Computed values

AM05 predicts that Ti3Mg5 (space group Pmmm, #47) has a net magnetization of 0.13 μB per atom.
DFT (r2SCAN) gives Co2PtNi (space group Amm2, #38) (biaxial ε∥ = -3%, (100) plane) (remark: doubtful: the average over energy may be far from the value at the Fermi level itself, and can even change the other way) a density of states within about 0.2 eV of the Fermi energy of 0.798 states/eV per atom and a spin polarization P close to the Fermi level of -67.56 %.
BEEF-vdW predicts that BeCN2 (space group I-42d) has a polycrystalline shear modulus in the Voigt-Reuss-Hill approximation of 51.09 GPa, a Hill Young's modulus EH of 131.3 GPa, an elastic tensor component C11 of 124.6 GPa, an elastic tensor component C12 of 37.50 GPa and an elastic tensor component C13 of 99.52 GPa.
PBEsol+DMFT predicts that Pt5NiCu4 (space group P4/mmm, #123) has a highest long-lived on-site d-electron moment in the paramagnetic (PM) phase of 0.417 μB, a largest instantaneous d-shell magnetic moment of 1.063 μB and a quasiparticle mass enhancement of 1.251.